formula, space group, system, functional, remark, formation energy E_f [eV]
ordered Cd0.125Hg0.5Zn0.375Te, #35, "V_Zn⁰ center (site 1 of 2), 32-atom cell, from the pure elements", MACE-MPA-0 (machine-learned potential), -, 1.20
Heusler TiCu2In, #225, "Cu_In⁰ center, 32-atom cell, from the pure elements", MS1, doubtful: it includes the strain energy of another functional's geometry, 0.32
Mn2SCl2, C2/m, "neutral S vacancy, 30-atom cell, from the pure elements", optB88-vdW, doubtful: it includes the strain energy of another functional's geometry, 4.31
Cs2TaBr6, #225, "V_Cs⁰ center, 36-atom cell, from the pure elements", PBEsol, -, 2.42
Mg2Pd5Au5, C2/m, "neutral Mg vacancy, 36-atom cell, from the pure elements", MACE-MPA-0 (machine-learned potential), -, 2.71
La6As2P3S, #12, "V_As⁰ center, 36-atom cell, from the pure elements", rMS-RPBEl, doubtful: it includes the strain energy of another functional's geometry, 3.45
HfPdZn4, #123, "V_Zn⁰ center (13-fold site), 24-atom cell, from the pure elements", SevenNet-l3i5 (machine-learned potential), doubtful: it relaxed to a cell whose proportions differ from the given one's by over 8%, 1.01
ordered Mg2Sn1.5Ge1.5O8, #156, "H_i⁰ center, 26-atom cell, from the pure elements", HSE06, doubtful: it includes the strain energy of another functional's geometry, 1.33